First-principles data

Crystal & Space group & Method & Result \\
\hline
C3 La4 Se3 Y2 & C2/m, monoclinic & r2SCAN meta-GGA & average distance d_avg from Y to the 3 nearest atoms 2.585 angstrom; average distance d_avg from La to the 3 nearest atoms 2.738 angstrom \\
H2 Lu1 O2 S2 Y1 & Pm, monoclinic & r2SCAN meta-GGA & average distance d_avg from Y to the 3 nearest atoms 2.344 angstrom; average distance d_avg from Lu to the 3 nearest atoms 2.314 angstrom \\